First-principles data

## cubic SrTiO3 [Pm-3m], -2.4% uniaxial strain along [110]
r²SCAN results
remark: doubtful
hole mass (harmonic mean over directions): 1.154 m_e

## Li4GeSiTe6 [Cm, monoclinic]
PBE results
hole mass (harmonic mean over directions): 0.405 m_e